Relaxed structures from a DFT study of these cases:
- a Si dangling bond (backed by three N) with P in place of the Si near the interface of Si3N4 on the polar faces of Al0.25Ga0.75N
- a Si dangling bond (backed by three N) near the interface of Si3N4 on the polar faces of Al0.25Ga0.75N

They can include metastable forms and reference structures, such as a clean host or a free molecule. Learned potentials proposed many of the starting structures, and made any amorphous part.

A periodic cell (Al20Ga55H20N146PSi49), relaxed in r2SCAN:
291
Lattice="11.4786 0 0 -0.4415 11.4701 0 -0.3003 -0.2072 23.7841" pbc="T T T"
H 7.268 10.312 0.015
N 10.195 1.199 0.473
N 0.034 6.629 0.538
N 9.166 4.404 0.68
N 6.077 5.002 0.723
N 6.995 1.962 0.774
N 3.83 2.715 0.838
N 0.745 3.521 0.838
N 2.12 8.895 0.83
N 10.558 9.678 0.813
N 4.301 11.077 0.775
N 1.632 0.415 0.936
N 3.092 5.801 0.934
N 8.296 7.365 0.909
N 5.24 8.035 0.893
N 7.466 10.415 0.999
Ga 8.739 2.492 1.237
Ga 10.133 7.855 1.324
Al 9.246 10.966 1.306
Ga 6.535 0.268 1.422
Ga 3.355 0.89 1.432
Al 0.401 1.677 1.35
Ga 5.694 3.173 1.37
Ga 10.944 4.87 1.396
Ga 7.826 5.567 1.426
Al 4.751 6.269 1.435
Ga 1.784 7.046 1.367
Al 0.835 10.186 1.403
Ga 2.573 4.095 1.456
Ga 6.981 8.627 1.532
Ga 3.898 9.325 1.482
N 8.787 2.511 3.246
N 9.224 10.935 3.225
N 0.355 1.752 3.266
N 5.66 3.318 3.338
N 10.959 4.843 3.308
N 10.097 7.839 3.284
N 0.857 10.073 3.315
N 6.524 0.201 3.368
N 3.487 0.951 3.378
N 2.571 4.054 3.401
N 7.814 5.543 3.35
N 4.821 6.323 3.357
N 1.732 7.109 3.364
N 6.942 8.609 3.441
N 3.893 9.315 3.409
Ga 1.68 0.442 3.915
Ga 10.094 1.239 3.936
Ga 6.993 2.011 3.923
Ga 9.195 4.284 3.942
Al 3.037 5.826 3.919
Ga 10.543 9.646 3.923
Ga 3.902 2.751 3.978
Ga 0.8 3.515 3.962
Al 6.081 5.05 3.964
Ga -0.037 6.607 3.985
Ga 8.326 7.338 3.966
Al 5.212 8.074 4.005
Al 2.133 8.853 3.988
Ga 7.452 10.43 3.963
Ga 4.34 11.139 4.027
N 6.102 5.04 5.85
N 2.996 5.842 5.844
N 1.69 0.458 5.888
N 10.094 1.225 5.889
N 6.984 1.956 5.895
N 3.893 2.748 5.922
N 0.771 3.542 5.917
N 9.248 4.299 5.893
N -0.033 6.557 5.936
N 8.332 7.356 5.903
N 5.188 8.126 5.885
N 2.161 8.85 5.891
N 10.533 9.649 5.875
N 7.42 10.452 5.915
N 4.366 11.126 5.979
Al 6.545 0.211 6.526
Ga 8.758 2.497 6.508
Ga 5.666 3.257 6.529
Ga 2.567 4.049 6.518
Al 10.979 4.8 6.517
Ga 7.869 5.555 6.492
Ga 4.771 6.317 6.514
Al 1.718 7.094 6.488
Ga 10.11 7.871 6.526
Ga 6.973 8.64 6.498
Al 3.89 9.363 6.519
Ga 0.829 10.143 6.545
Ga 9.208 10.914 6.538
Ga 3.451 0.962 6.558
Ga 0.382 1.736 6.555
N 6.535 0.215 8.43
N 10.99 4.79 8.414
N 7.824 5.552 8.428
N 1.725 7.095 8.378
N 6.943 8.624 8.443
N 3.92 9.328 8.409
N 3.42 1.001 8.522
N 0.416 1.699 8.526
N 8.756 2.501 8.45
N 5.629 3.283 8.488
N 2.61 4.005 8.48
N 4.826 6.314 8.473
N 10.104 7.91 8.468
N 0.845 10.19 8.518
N 9.21 10.914 8.49
Ga 9.198 4.311 9.027
Al 6.105 5.032 9.049
Ga -0.041 6.602 9.024
Ga 8.313 7.359 9.012
Al 5.22 8.089 9.027
Ga 10.086 1.235 9.108
Ga 6.979 1.997 9.09
Al 3.897 2.756 9.101
Ga 0.84 3.516 9.13
Ga 3.019 5.813 9.089
Ga 2.152 8.857 9.111
Ga 7.426 10.407 9.081
Ga 4.308 11.133 9.063
Al 1.716 0.453 9.166
Ga 10.558 9.692 9.187
N 9.193 4.314 10.95
N 6.127 5.002 10.943
N -0.017 6.643 10.947
N 8.342 7.382 10.921
N 5.209 8.088 10.914
N 3.901 2.766 11.001
N 2.964 5.842 11.037
N 7.429 10.412 11.043
N 4.262 11.05 11.004
N 1.686 0.454 11.092
N 10.068 1.296 11.053
N 7.038 1.982 11.062
N 0.817 3.496 11.131
N 2.178 8.807 11.079
N 10.557 9.755 11.207
Ga 10.966 4.868 11.526
Ga 6.463 0.168 11.589
Al 8.786 2.58 11.579
Ga 5.668 3.23 11.63
Ga 7.859 5.621 11.582
Ga 4.782 6.274 11.557
Ga 10.097 7.901 11.601
Ga 6.982 8.597 11.561
Al 3.927 9.268 11.605
Ga 3.474 0.969 11.71
Al 0.351 1.707 11.654
Al 1.669 7.072 11.676
Ga 2.603 4.058 11.785
Ga 9.13 11.026 11.755
Ga 0.942 10.118 11.868
H 0.231 1.51 13.233
H 3.716 1.126 13.288
N 6.094 0.014 13.422
N 8.943 2.948 13.386
N 6.978 8.286 13.449
N 10.793 5.205 13.453
N 8.074 5.774 13.497
N 5.006 6.114 13.455
N 1.393 7.157 13.549
N 9.991 7.821 13.494
N 4.056 8.698 13.556
N 5.575 3.147 13.728
N 2.951 4.279 13.66
N 9.023 0 13.803
N 1.572 9.838 13.818
H 6.548 3.398 13.942
H -0.016 4.539 13.872
Si 9.148 4.569 13.935
H 4.26 9.633 13.949
Si 8.394 7.42 14.006
Si 5.487 7.624 14.044
Si -0.214 6.846 14.117
Si 4.554 4.661 14.215
H 0.444 2.657 14.298
Si 2.382 8.35 14.318
Si 5.606 1.349 14.45
H 9.322 10.975 14.354
Si 6.957 11.188 14.485
Si 8.841 1.726 14.567
N 0.551 3.395 15.008
N 7.261 1.39 15.146
Si 2.173 3.904 15.125
Si 0.898 10.613 15.114
N 1.529 0.814 15.389
N 10.671 10.657 15.536
N 9.201 4.326 15.603
N 3.371 2.746 15.714
N 8.464 7.863 15.713
N 4.66 0.472 15.774
N 10.095 1.842 15.772
N 5.687 7.661 15.756
N 6.588 10.182 15.789
N 4.709 4.845 15.948
N -0.384 6.798 15.87
Si 10.615 3.465 16.031
N 2.807 8.053 16.008
Si -0.1 0.816 16.142
Si 3.027 1.186 16.154
H 9.04 5.12 16.208
N 1.95 5.259 16.252
Si 7.035 8.594 16.296
Si 4.541 3.354 16.845
Si 9.804 7.592 16.75
Si 4.37 7.935 16.751
N 1.285 10.028 16.755
Si 5.269 10.87 16.78
H 6.424 2.072 16.923
Si 0.499 5.759 17.008
Si 3.444 5.403 17.059
Si -0.366 10.206 17.156
N 4.245 9.583 17.39
N 11.07 4.217 17.472
Si 2.508 9.17 17.456
N 5.702 2.376 17.584
H 6.81 6.048 17.693
N 2.613 1.361 17.808
N 10.298 8.924 17.797
N -0.143 0.324 17.867
N 9.396 6.441 17.943
N 6.862 0.128 18.031
N 4.053 6.711 17.958
N 7.083 8.774 18.01
N 3.497 4.013 18.061
H 2.056 0.624 18.213
N 0.604 6.755 18.445
H 8.748 2.144 18.502
Si 7.925 5.998 18.651
Si 7.376 10.365 18.736
Si 2.67 2.749 18.807
Si 10.061 3.893 18.914
Si 5.935 1.286 19.009
N 9.642 2.212 18.984
N 8.354 4.437 19.207
Si 10.564 6.52 19.227
N 2.106 8.856 19.194
Si 10.363 0.692 19.281
N 8.98 10.678 19.366
Si 10.111 9.303 19.501
Si 6.498 8.134 19.575
Si 4.273 6.29 19.685
N 4.981 -0.034 19.811
N 1.278 3.036 19.818
Si 1.602 7.275 19.799
N 10.925 4.989 19.937
N 3.778 2.345 20.036
N 5.421 4.917 20.019
N 2.561 5.867 20.135
N 7.495 6.871 20.102
N 4.891 7.937 20.129
N 6.396 2.491 20.231
N 9.898 7.778 20.175
N 6.638 9.765 20.173
Si 7.11 4.062 20.31
N 2.145 0.33 20.371
Si 1.719 10.074 20.437
Si 1.118 4.662 20.471
N -0.026 9.896 20.456
Si 4.904 3.389 20.627
Si 3.775 0.764 20.659
Si 4.783 9.751 20.658
Si 1.128 1.608 20.911
N 10.989 0.943 21.002
H -0.387 10.709 20.972
Si 8.689 7.38 21.325
N 0.701 7.375 21.422
H 0.161 8.241 21.381
N 3.141 9.892 21.53
Si 7.262 10.105 21.771
N 8.366 0.293 22.012
N 7.323 4.322 22.05
N 0.769 4.836 22.186
N 9.536 6.033 22.219
N 8.208 8.758 22.176
N 4.078 0.954 22.338
N 4.565 3.662 22.304
N 5.533 10.161 22.261
H 7.564 0.836 22.356
Si 9.805 1.263 22.373
N 1.676 2.313 22.395
N 10.103 3.042 22.381
Si -0.172 6.245 22.5
Si 8.938 4.406 22.691
P 5.676 4.942 22.766
Si 4.053 10.837 22.811
Si 3.432 2.425 22.904
Si 0.367 3.357 22.898
H 1.893 8.666 23.592
H 10.202 9.447 23.572
H 7.938 7.317 23.682
H 4.973 7.872 23.654

A periodic cell (Al20Ga55H20N146PSi49, charge +1, net moment 1 μB), relaxed in r2SCAN:
291
Lattice="11.4786 0 0 -0.4415 11.4701 0 -0.3003 -0.2072 23.7841" pbc="T T T"
H 7.283 10.314 0.009
N 10.192 1.202 0.473
N 0.032 6.629 0.533
N 9.169 4.403 0.683
N 6.105 5.008 0.685
N 6.991 1.974 0.758
N 3.825 2.715 0.835
N 0.744 3.52 0.834
N 2.123 8.895 0.825
N 10.561 9.681 0.808
N 4.302 11.077 0.773
N 1.632 0.417 0.923
N 3.095 5.796 0.903
N 8.302 7.377 0.905
N 5.246 8.035 0.875
N 7.468 10.421 0.996
Ga 8.742 2.485 1.251
Ga 10.141 7.863 1.331
Al 9.25 10.966 1.311
Ga 6.537 0.268 1.419
Ga 3.35 0.878 1.444
Al 0.401 1.674 1.355
Ga 5.676 3.133 1.41
Ga 10.955 4.873 1.405
Ga 7.865 5.588 1.442
Al 4.739 6.283 1.424
Ga 1.787 7.047 1.361
Al 0.837 10.187 1.402
Ga 2.568 4.1 1.459
Ga 6.984 8.634 1.535
Ga 3.898 9.325 1.484
N 8.786 2.512 3.247
N 9.226 10.936 3.225
N 0.357 1.752 3.265
N 5.659 3.323 3.34
N 10.96 4.844 3.308
N 7.815 5.546 3.348
N 4.824 6.323 3.336
N 10.1 7.84 3.284
N 0.86 10.076 3.311
N 6.525 0.207 3.361
N 3.488 0.953 3.379
N 2.572 4.058 3.396
N 1.736 7.107 3.354
N 6.944 8.612 3.438
N 3.896 9.315 3.405
Ga 1.68 0.441 3.926
Ga 10.097 1.238 3.943
Ga 6.998 2.009 3.938
Al 3.038 5.828 3.925
Ga 10.547 9.649 3.928
Ga 3.894 2.752 3.989
Ga 0.8 3.514 3.969
Ga 9.198 4.283 3.95
Al 6.082 5.057 3.969
Ga -0.033 6.609 3.99
Ga 8.33 7.346 3.974
Al 5.215 8.076 4.005
Al 2.135 8.854 3.988
Ga 7.454 10.434 3.967
Ga 4.343 11.14 4.031
N 6.103 5.042 5.847
N 2.999 5.843 5.842
N 1.692 0.459 5.89
N 10.095 1.227 5.89
N 6.984 1.958 5.897
N 3.894 2.75 5.923
N 0.773 3.543 5.917
N 9.248 4.3 5.893
N -0.031 6.557 5.935
N 8.333 7.358 5.904
N 5.189 8.125 5.881
N 2.162 8.85 5.888
N 10.535 9.65 5.875
N 7.42 10.454 5.914
N 4.367 11.127 5.977
Al 6.545 0.211 6.532
Ga 8.76 2.498 6.515
Ga 5.666 3.259 6.537
Ga 2.567 4.051 6.526
Al 10.98 4.801 6.522
Ga 7.87 5.557 6.498
Ga 4.772 6.319 6.52
Al 1.72 7.095 6.492
Ga 10.112 7.873 6.531
Ga 6.973 8.642 6.503
Al 3.891 9.362 6.521
Ga 9.209 10.914 6.543
Ga 3.452 0.962 6.565
Ga 0.383 1.736 6.562
Ga 0.83 10.143 6.551
N 6.535 0.215 8.432
N 10.99 4.79 8.415
N 7.824 5.552 8.429
N 1.725 7.095 8.379
N 6.943 8.624 8.443
N 3.921 9.328 8.409
N 3.421 1.001 8.524
N 0.416 1.699 8.529
N 8.756 2.501 8.453
N 5.629 3.284 8.489
N 2.61 4.006 8.482
N 4.826 6.314 8.474
N 10.105 7.909 8.469
N 0.846 10.191 8.521
N 9.211 10.914 8.491
Ga 9.198 4.311 9.031
Ga -0.04 6.602 9.028
Ga 8.313 7.359 9.015
Al 5.221 8.09 9.031
Ga 10.086 1.234 9.112
Ga 6.979 1.997 9.094
Al 3.897 2.756 9.105
Ga 0.84 3.517 9.135
Al 6.106 5.032 9.053
Ga 3.019 5.814 9.093
Ga 2.153 8.856 9.114
Ga 7.427 10.407 9.084
Ga 4.308 11.133 9.066
Al 1.717 0.453 9.172
Ga 10.558 9.692 9.19
N 6.127 5.001 10.944
N -0.018 6.642 10.949
N 8.342 7.381 10.923
N 5.209 8.087 10.916
N 3.901 2.765 11.005
N 9.192 4.312 10.953
N 2.963 5.841 11.039
N 7.43 10.41 11.044
N 4.261 11.049 11.005
N 1.688 0.455 11.098
N 10.068 1.296 11.056
N 7.037 1.98 11.065
N 0.817 3.495 11.134
N 2.178 8.806 11.081
N 10.557 9.755 11.208
Ga 10.965 4.867 11.527
Ga 6.464 0.165 11.589
Al 8.785 2.579 11.581
Ga 5.669 3.23 11.632
Ga 7.859 5.621 11.582
Ga 4.782 6.272 11.558
Ga 10.097 7.901 11.602
Ga 6.981 8.596 11.563
Al 3.927 9.267 11.607
Ga 3.478 0.969 11.712
Al 0.351 1.707 11.658
Al 1.668 7.071 11.677
Ga 2.602 4.058 11.786
Ga 9.129 11.025 11.755
Ga 0.941 10.118 11.868
H 0.229 1.511 13.238
H 3.745 1.132 13.295
N 6.09 0.001 13.421
N 8.938 2.946 13.389
N 10.79 5.203 13.455
N 8.071 5.773 13.498
N 5.003 6.11 13.457
N 9.99 7.82 13.496
N 6.976 8.285 13.452
N 1.393 7.153 13.551
N 4.054 8.694 13.559
N 5.572 3.143 13.729
N 2.949 4.274 13.664
N 9.018 -0.002 13.805
N 1.571 9.837 13.82
H 6.545 3.392 13.946
H -0.018 4.537 13.871
Si 9.143 4.567 13.934
H 4.26 9.63 13.948
Si 8.392 7.417 14.003
Si 5.485 7.619 14.042
Si -0.216 6.843 14.114
Si 4.554 4.657 14.213
H 0.439 2.655 14.298
Si 2.379 8.348 14.316
Si 5.593 1.339 14.437
H 9.317 10.972 14.354
Si 6.953 11.182 14.483
Si 8.831 1.721 14.567
N 0.547 3.39 15.012
N 7.25 1.383 15.145
Si 2.169 3.898 15.125
Si 0.893 10.61 15.113
N 1.522 0.812 15.392
N 10.667 10.653 15.539
N 9.195 4.326 15.605
N 3.365 2.741 15.722
N 8.463 7.86 15.713
N 4.653 0.463 15.775
N 10.084 1.84 15.777
N 5.684 7.653 15.758
N 6.583 10.175 15.789
N -0.383 6.796 15.871
Si 10.608 3.462 16.028
N 4.709 4.837 15.951
N 2.802 8.051 16.011
Si -0.108 0.814 16.139
Si 3.022 1.179 16.154
H 9.041 5.126 16.203
N 1.949 5.249 16.262
Si 7.032 8.587 16.292
Si 9.805 7.593 16.744
Si 4.367 7.933 16.747
Si 4.54 3.346 16.841
N 1.282 10.031 16.759
Si 5.262 10.86 16.77
H 6.418 2.06 16.907
Si 0.496 5.755 17.006
Si 3.445 5.394 17.058
Si -0.368 10.205 17.157
N 4.244 9.577 17.398
N 11.063 4.214 17.472
Si 2.504 9.167 17.453
N 5.707 2.368 17.58
H 6.801 6.043 17.69
N 2.614 1.354 17.814
N 10.299 8.92 17.799
N -0.15 0.322 17.87
N 9.393 6.443 17.94
N 6.868 0.117 18.025
N 4.051 6.706 17.957
N 7.082 8.761 18.011
N 3.507 4.007 18.073
H 2.047 0.62 18.211
H 8.772 2.135 18.435
N 0.599 6.746 18.45
Si 7.924 6.008 18.64
Si 7.376 10.354 18.732
Si 2.652 2.748 18.8
Si 10.061 3.886 18.908
Si 5.948 1.271 18.989
N 9.626 2.208 18.986
N 8.347 4.445 19.209
Si 10.557 6.518 19.223
N 2.1 8.852 19.196
Si 10.353 0.688 19.278
N 8.974 10.671 19.372
Si 10.108 9.299 19.5
Si 6.489 8.129 19.572
Si 4.25 6.305 19.676
N 4.981 -0.02 19.807
N 1.252 3.033 19.807
Si 1.591 7.274 19.799
N 10.907 4.987 19.939
N 5.41 4.932 20.049
N 3.727 2.356 20.069
N 2.554 5.866 20.14
N 7.482 6.859 20.105
N 4.883 7.933 20.139
N 6.377 2.502 20.213
N 9.889 7.774 20.176
N 6.628 9.761 20.169
Si 7.078 4.073 20.258
N 2.134 0.325 20.37
Si 1.71 10.07 20.433
Si 1.099 4.659 20.463
N -0.033 9.89 20.463
Si 4.887 3.382 20.585
Si 3.764 0.76 20.655
Si 4.778 9.755 20.652
Si 1.115 1.605 20.899
N 10.978 0.944 21.004
H -0.395 10.7 20.981
Si 8.681 7.379 21.318
N 0.691 7.373 21.424
H 0.157 8.242 21.387
N 3.139 9.898 21.522
Si 7.254 10.098 21.767
N 8.359 0.285 22.018
N 7.301 4.306 22.067
N 0.76 4.832 22.18
N 9.521 6.021 22.217
N 8.19 8.744 22.178
N 4.078 0.949 22.335
N 4.6 3.621 22.303
N 5.528 10.157 22.258
H 7.563 0.812 22.398
Si 9.799 1.252 22.375
N 1.669 2.313 22.388
N 10.091 3.039 22.379
Si -0.175 6.245 22.5
Si 8.968 4.405 22.71
P 5.79 4.667 22.805
Si 4.05 10.829 22.811
Si 3.395 2.385 22.912
Si 0.362 3.357 22.898
H 4.976 7.914 23.639
H 1.895 8.668 23.587
H 10.208 9.451 23.568
H 7.95 7.339 23.679

A periodic cell (Al20Ga55H20N146PSi49, charge +1, net moment 1 μB), relaxed in r2SCAN:
291
Lattice="11.4786 0 0 -0.4415 11.4701 0 -0.3003 -0.2072 23.7841" pbc="T T T"
H 7.118 10.472 0.016
N 7.025 2.735 0.251
N 10.134 1.252 0.47
N 0.044 6.663 0.526
N 6.168 5.184 0.575
N 9.251 4.515 0.665
N 3.793 2.656 0.849
N 0.758 3.528 0.839
N 2.067 8.886 0.826
N 10.498 9.72 0.805
N 4.205 11.005 0.764
N 1.557 0.41 0.91
N 3.09 5.784 0.905
N 8.302 7.451 0.896
N 5.22 8.053 0.862
N 7.369 10.524 0.996
Ga 8.774 2.642 1.152
Al 4.78 6.245 1.322
Ga 10.133 7.889 1.323
Al 9.183 11.008 1.306
Ga 3.273 0.833 1.433
Al 0.365 1.695 1.353
Ga 11 4.921 1.4
Ga 7.854 5.651 1.4
Ga 1.788 7.034 1.364
Al 0.78 10.182 1.398
Ga 5.607 2.751 1.547
Ga 2.584 4.089 1.46
Ga 6.952 8.671 1.509
Ga 3.839 9.266 1.491
Ga 6.339 0.193 1.552
N 8.718 2.498 3.151
N 9.191 10.928 3.22
N 0.326 1.753 3.263
N 10.954 4.836 3.305
N 7.812 5.544 3.321
N 4.823 6.303 3.294
N 10.091 7.836 3.279
N 0.834 10.066 3.308
N 3.455 0.925 3.376
N 5.65 3.264 3.37
N 2.569 4.038 3.399
N 1.724 7.092 3.355
N 6.929 8.604 3.418
N 3.869 9.291 3.412
N 6.493 0.161 3.459
Ga 1.641 0.429 3.93
Ga 10.059 1.237 3.911
Ga 9.177 4.28 3.91
Al 6.077 5.044 3.922
Al 3.045 5.816 3.902
Ga 10.522 9.643 3.925
Ga 6.99 1.975 3.989
Ga 3.857 2.722 4.013
Ga 0.789 3.513 3.966
Ga -0.047 6.602 3.99
Ga 8.316 7.335 3.956
Al 5.201 8.047 3.986
Al 2.108 8.836 3.991
Ga 7.449 10.394 3.994
Ga 4.281 11.104 4.072
N 6.092 5.021 5.816
N 2.991 5.831 5.83
N 1.671 0.448 5.891
N 10.071 1.222 5.864
N 6.979 1.94 5.922
N 3.879 2.731 5.936
N 0.763 3.533 5.913
N 9.236 4.279 5.862
N -0.045 6.548 5.933
N 8.32 7.345 5.891
N 5.178 8.109 5.87
N 2.145 8.838 5.889
N 10.518 9.643 5.872
N 7.409 10.434 5.931
N 4.341 11.109 6.003
Al 6.529 0.189 6.544
Ga 8.755 2.492 6.523
Ga 5.654 3.252 6.538
Ga 2.555 4.045 6.526
Al 10.966 4.79 6.51
Ga 7.857 5.54 6.477
Ga 4.766 6.3 6.507
Al 1.71 7.079 6.487
Ga 10.097 7.863 6.526
Ga 6.96 8.619 6.505
Al 3.876 9.338 6.528
Ga 9.198 10.909 6.543
Ga 3.428 0.948 6.583
Ga 0.363 1.729 6.554
Ga 0.814 10.13 6.553
N 6.525 0.203 8.44
N 10.979 4.78 8.405
N 7.817 5.54 8.413
N 1.719 7.082 8.375
N 6.936 8.612 8.444
N 3.913 9.312 8.413
N 3.41 0.99 8.534
N 0.405 1.691 8.522
N 8.75 2.493 8.455
N 5.621 3.274 8.488
N 2.602 3.997 8.482
N 4.822 6.301 8.464
N 10.096 7.901 8.464
N 0.837 10.18 8.521
N 9.204 10.909 8.49
Ga 9.191 4.305 9.03
Ga -0.047 6.592 9.022
Ga 8.307 7.346 9.011
Al 5.214 8.075 9.032
Ga 10.08 1.227 9.118
Ga 6.972 1.987 9.097
Al 3.888 2.748 9.11
Ga 0.831 3.508 9.133
Al 6.101 5.023 9.051
Ga 3.015 5.804 9.092
Ga 2.144 8.844 9.115
Ga 7.42 10.396 9.086
Ga 4.298 11.119 9.073
Al 1.705 0.443 9.175
Ga 10.549 9.683 9.19
N 6.126 4.995 10.943
N -0.018 6.636 10.944
N 8.34 7.373 10.918
N 5.207 8.078 10.916
N 3.898 2.759 11.007
N 9.19 4.309 10.95
N 2.963 5.834 11.039
N 7.427 10.405 11.045
N 4.259 11.042 11.011
N 1.68 0.449 11.098
N 10.066 1.29 11.059
N 7.036 1.975 11.065
N 0.815 3.49 11.132
N 2.175 8.8 11.08
N 10.554 9.748 11.206
Ga 10.964 4.862 11.527
Ga 6.461 0.161 11.593
Al 8.783 2.575 11.583
Ga 5.666 3.224 11.635
Ga 7.857 5.615 11.585
Ga 4.781 6.266 11.561
Ga 10.096 7.893 11.598
Ga 6.981 8.589 11.562
Al 3.925 9.26 11.608
Ga 3.471 0.962 11.718
Al 0.348 1.703 11.663
Al 1.668 7.066 11.677
Ga 2.602 4.053 11.792
Ga 9.128 11.019 11.759
Ga 0.94 10.112 11.871
H 0.232 1.511 13.243
H 3.717 1.121 13.294
N 6.099 0.013 13.427
N 8.947 2.947 13.389
N 10.798 5.202 13.454
N 8.077 5.772 13.498
N 5.011 6.112 13.458
N 9.996 7.818 13.493
N 6.983 8.285 13.45
N 1.399 7.157 13.55
N 4.062 8.695 13.558
N 5.581 3.144 13.732
N 2.958 4.275 13.668
N 9.03 -0.001 13.806
N 1.581 9.842 13.818
H 6.555 3.397 13.942
H -0.01 4.538 13.872
Si 9.151 4.568 13.936
H 4.268 9.632 13.946
Si 8.399 7.417 14.004
Si 5.493 7.621 14.045
Si -0.208 6.845 14.114
Si 4.562 4.66 14.219
H 0.452 2.666 14.305
Si 2.388 8.351 14.318
H 9.331 10.976 14.355
Si 5.616 1.349 14.452
Si 6.965 11.187 14.486
Si 8.848 1.725 14.57
N 0.56 3.4 15.018
Si 2.184 3.904 15.135
Si 0.916 10.627 15.112
N 7.269 1.388 15.151
N 1.549 0.828 15.408
N 10.689 10.672 15.532
N 9.205 4.33 15.607
N 3.386 2.753 15.733
N 8.474 7.864 15.712
N 4.673 0.476 15.784
N 10.101 1.848 15.777
N 5.697 7.66 15.759
N 6.598 10.181 15.792
N -0.371 6.799 15.869
Si 10.619 3.471 16.034
N 4.724 4.848 15.954
N 2.818 8.056 16.012
Si -0.085 0.83 16.14
Si 3.047 1.193 16.175
H 9.046 5.131 16.204
N 1.966 5.255 16.269
Si 7.045 8.593 16.294
Si 9.818 7.598 16.742
Si 4.383 7.936 16.754
N 1.302 10.042 16.753
Si 5.28 10.869 16.777
H 6.44 2.07 16.913
Si 4.563 3.36 16.851
Si 0.511 5.763 17.007
Si 3.462 5.402 17.068
Si -0.349 10.217 17.149
Si 2.521 9.175 17.447
N 4.26 9.584 17.398
N 11.074 4.225 17.476
N 5.732 2.384 17.586
H 6.817 6.053 17.705
N 2.663 1.369 17.843
N 10.314 8.933 17.786
N -0.127 0.335 17.867
N 9.409 6.453 17.942
N 6.883 0.129 18.028
N 4.07 6.713 17.966
N 7.098 8.772 18.012
N 3.533 4.018 18.083
H 2.096 0.634 18.24
N 0.617 6.759 18.445
H 8.771 2.154 18.474
Si 7.943 6.018 18.652
Si 7.393 10.366 18.732
Si 2.691 2.766 18.832
Si 10.076 3.901 18.917
Si 5.976 1.292 18.998
N 9.645 2.222 18.992
N 8.367 4.462 19.232
Si 10.577 6.532 19.223
N 2.118 8.86 19.182
Si 10.373 0.7 19.271
N 8.993 10.684 19.361
Si 10.127 9.315 19.486
Si 6.507 8.139 19.572
Si 4.28 6.296 19.69
N 5 0.003 19.815
N 1.269 3.044 19.811
Si 1.617 7.283 19.791
N 10.932 5.002 19.941
N 3.737 2.404 20.144
N 5.428 4.941 20.077
N 2.571 5.871 20.138
N 7.506 6.88 20.111
N 4.903 7.94 20.136
N 6.406 2.512 20.222
N 9.912 7.795 20.167
N 6.642 9.773 20.171
Si 7.1 4.094 20.293
N 2.162 0.336 20.376
N -0.012 9.908 20.443
Si 1.729 10.077 20.42
Si 1.122 4.672 20.466
Si 4.792 9.753 20.645
Si 3.789 0.783 20.667
Si 4.932 3.405 20.666
Si 1.141 1.617 20.903
N 11 0.953 21.003
H -0.374 10.713 20.969
Si 8.707 7.406 21.314
N 0.719 7.393 21.415
H 0.178 8.259 21.37
N 3.147 9.864 21.509
Si 7.266 10.107 21.77
N 8.367 0.306 21.988
N 7.391 4.256 22.076
H 7.549 0.88 22.217
N 0.784 4.851 22.186
N 9.559 6.059 22.197
N 8.223 8.775 22.177
Si 9.809 1.281 22.347
N 5.533 10.151 22.264
N 4.073 0.898 22.358
N 1.704 2.326 22.392
N 10.143 3.056 22.374
N 4.743 3.517 22.394
Si -0.144 6.272 22.494
Si 9.039 4.444 22.679
Si 4.025 10.776 22.802
Si 3.437 2.36 22.915
Si 0.402 3.371 22.902
P 6.167 3.854 23.207
H 4.954 7.938 23.627
H 1.847 8.656 23.589
H 10.141 9.476 23.565
H 7.946 7.396 23.667
